Calculated properties

Compound; Space group; Functional; Polycrystalline transverse sound velocity [km s⁻¹]; Elastic Debye temperature θ_D [K]
Pd9In2Sn; P-3m1; PET-OMat-S (machine-learned potential); 1.921; 253.5
Sn3Ge3Se2S2Te2; Cm; PET-OMAD-S (machine-learned potential); 1.854; 210.9
YLuRu4Ge2Si2; Amm2; SevenNet-l3i5 (machine-learned potential); 2.300; 298.9
CuSn4; Ccce; DFT-PBEsol; 1.515; 178.0
gadolinium gallium oxide GdGa3O6; C2/m; DFT-PBEsol; 3.106; 445.3
intermetallic Ta2Nb2Au; C2/m; MACE-MPA-0 (machine-learned potential); 1.958; 250.4
LiC2S2; C2/m; DFT-PBEsol; 1.968; 251.1
hafnium titanium oxide HfTi2O; Cmmm; DFT-PBEsol; 3.437; 469.6
Sr2YInAg2Se6; Cm; DFT-PBEsol; 1.948; 222.7
Y2Se2Te; Immm; DFT-PBEsol; 2.125; 224.4
AlInN2; P-4m2; DFT-PBEsol; 3.776; 536.9
TaNb2Au6; R-3m; PET-MAD-S 1.6 (machine-learned potential); 1.836; 238.3
Cu2CdGeSe2S2; P1; DFT-PBEsol; 2.241; 271.5
intermetallic Sc4Fe3RuIn4; Imm2; PET-OMat-S (machine-learned potential); 2.505; 318.7
CaLaCeZn; I4/mmm; DFT-PBEsol; 1.669; 177.5
CaPb2MoO6; C2/m; DFT-PBEsol; 2.197; 305.5